{"formula": "SnSi5C2Ge4", "sg": "Cm", "case": "+2.4% uniaxial strain along [100], other dimensions held", "xc": "PET-MAD-S 1.6 (machine-learned potential)", "energy relative to the unstrained structure [meV atom⁻¹]": 5.335, "uniaxial stress σ (positive in tension) [GPa]": 3.895}
{"formula": "ordered Sn0.25Ge0.125Si0.625", "sg": "R3m", "xc": "GFN1-xTB (tight binding)", "remark": "without LO-TO splitting", "maximum zone-center phonon frequency (no LO-TO splitting) [cm⁻¹]": 496}
{"formula": "Ta2NbWRu4", "sg": "P4mm", "xc": "PET-MAD-S 1.6 (machine-learned potential)", "C44 [GPa]": 32.33, "VRH Poisson's ratio": 0.397, "longitudinal sound velocity v_l (polycrystalline) [km/s]": 4.446, "transverse elastic wave velocity in the polycrystal [km/s]": 1.834, "θ_D from the mean sound velocity [K]": 247.5}
{"formula": "Cu3GeO4", "sg": "Cm", "case": "at 3 GPa", "xc": "rev-vdW-DF2", "DOS near E_F (about ±0.2 eV) [states/eV per atom]": 0.597}
{"formula": "VP2O7", "sg": "P21", "xc": "PBEsol+U", "net spin moment [μ_B/atom]": 0.10}
{"formula": "zinc-blende Sn0.5Ge0.5", "xc": "PBEsol", "Hill shear modulus [GPa]": 29.74, "Young's modulus (Voigt–Reuss–Hill average) [GPa]": 75.03, "energy relative to the Pmma phase [meV atom⁻¹]": -31.81, "VRH Poisson's ratio": 0.262, "Vickers hardness predicted by an empirical model [GPa]": 4.490, "longitudinal sound velocity v_l (polycrystalline) [km/s]": 4.086}
{"formula": "1T-VTe2", "case": "+3% uniaxial strain along [0001], other dimensions held", "xc": "LDA", "theoretical energy gap [eV]": 0.00}
{"formula": "Fe2CoNi", "sg": "P4/mmm", "case": "+1% uniaxial strain along [001], other dimensions held", "xc": "PBEsol", "net spin moment [μ_B/atom]": 1.94}
{"formula": "MgCdZnSe3", "sg": "P3m1", "xc": "PBE", "C13 [GPa]": 31.32, "C33 [GPa]": 86.44, "C44 [GPa]": 15.13, "VRH Poisson's ratio": 0.334, "longitudinal sound velocity v_l (polycrystalline) [km/s]": 3.974, "transverse elastic wave velocity in the polycrystal [km/s]": 1.985}
{"formula": "Al3AsSb2", "sg": "Imm2", "case": "on the lattice of Ga3AsSb2", "xc": "HSEsol", "theoretical energy gap [eV]": 1.70}
{"formula": "cubic perovskite BaZrO3", "xc": "LDA", "static dielectric constant κ": 57.5, "measured": "static permittivity 43 (cubic perovskite)"}
{"formula": "NbHf7Si8", "sg": "Pmmm", "xc": "PBE", "remark": "doubtful: it includes the strain energy of another functional's geometry", "ΔH_f [eV atom⁻¹]": -0.45}
{"formula": "VPt2S6", "case": "two-dimensional crystal", "xc": "PBE", "DOS near E_F (about ±0.2 eV) [states/eV per atom]": 0.409, "spin polarisation in the vicinity of the Fermi level [%]": 98.67, "maximum site-projected spin moment [μ_B]": 1.030}
{"formula": "PbMgSSe", "sg": "P-6m2", "xc": "PBEsol", "directionally averaged hole effective mass (harmonic mean) [m_e]": 0.554}
{"formula": "RuCoNi2Si8", "sg": "P2/m", "case": "-1.5% biaxial strain in the (001) plane", "xc": "PBE", "DOS near E_F (about ±0.4 eV) [states/eV per atom]": 0.280, "energy relative to the unstrained structure [meV atom⁻¹]": 4.918, "mean in-plane stress σ_∥ (positive = tensile) [GPa]": -3.744}
{"formula": "FeCoPtNi", "sg": "Pmmm", "xc": "PBE", "remark": "without LO-TO splitting", "maximum zone-center phonon frequency (no LO-TO splitting) [cm⁻¹]": 239}
{"formula": "HfZrTiS6", "sg": "P3m1", "xc": "MACE-MPA-0 (machine-learned potential)", "lowest zone-center optical phonon frequency (negative if imaginary) [cm⁻¹]": 35.53}
{"formula": "NaBiRu2O6", "sg": "P4/mmm", "xc": "vdW-DF2", "theoretical energy gap [eV]": 0.00}
{"formula": "W2SSeTe2", "sg": "P3m1", "case": "+1.5% biaxial strain in the (0001) plane", "xc": "r2SCAN+D3(BJ)", "directionally averaged hole effective mass (harmonic mean) [m_e]": 0.704, "energy relative to the unstrained structure [meV atom⁻¹]": 6.172, "mean in-plane stress σ_∥ (positive = tensile) [GPa]": 2.962}
{"formula": "KI", "sg": "Pm-3m", "case": "+0.8% biaxial strain in the (110) plane", "xc": "PBEsol", "energy relative to the unstrained structure [meV atom⁻¹]": 0.348, "mean in-plane stress σ_∥ (positive = tensile) [GPa]": 0.193}
{"formula": "ordered In0.25Ga0.75Se0.25S0.75", "sg": "P3m1", "xc": "LDA (VWN)", "m_e* [m_e]": 0.14}
{"formula": "WTe2", "case": "two-dimensional crystal", "xc": "PBE", "E_vac − E_CBM [eV]": 3.54}
{"formula": "Fe7Ni", "sg": "P-6m2", "xc": "MEAM (force field)", "volume per atom [Å³/atom]": 11.7}
{"formula": "CoNi3Ge2Si2", "sg": "P4mm", "xc": "WC", "DOS near E_F (about ±0.2 eV) [states/eV per atom]": 0.221}
{"formula": "PbAl2HfO6", "sg": "R32", "xc": "PBE", "volume per atom [Å³/atom]": 10.8}
{"formula": "ordered GaP0.5As0.5", "sg": "Cm", "case": "+1.5% biaxial strain in the (001) plane", "xc": "PET-OMAD-S (machine-learned potential)", "volume per atom [Å³/atom]": 21.7}
{"formula": "GeSnO3", "sg": "Amm2", "xc": "PBEsol", "directionally averaged hole effective mass (harmonic mean) [m_e]": 1.597}
{"formula": "MgZn2O3", "sg": "Cmc2_1", "case": "+1.5% biaxial strain in the (001) plane", "xc": "PBE+D3(BJ)", "remark": "doubtful", "directionally averaged hole effective mass (harmonic mean) [m_e]": 0.775}
{"formula": "ordered Ge0.75Si0.25", "sg": "P-3m1", "case": "+2% biaxial strain in the (11-20) plane", "xc": "LDA", "remark": "without LO-TO splitting", "maximum zone-center phonon frequency (no LO-TO splitting) [cm⁻¹]": 389}
{"formula": "NaAlH4", "sg": "P42/nmc", "xc": "AM05", "ΔH_f [eV atom⁻¹]": -0.02, "measured": "NaAlH4 (I41/a): formation enthalpy -115.5 kJ/mol, or -0.1995 eV/atom (298 K)"}
{"formula": "SrAl2ZrO6", "sg": "I-42m", "xc": "r2SCAN", "directionally averaged hole effective mass (harmonic mean) [m_e]": 1.015}
{"formula": "PtCu5Al2", "sg": "R-3m", "xc": "PET-OMAD-S (machine-learned potential)", "volume per atom [Å³/atom]": 12.5}